When SnPbAg2Cl6 in R3, #146 is calculated with LDA (VWN), the effective mass of electrons is 0.95 m0.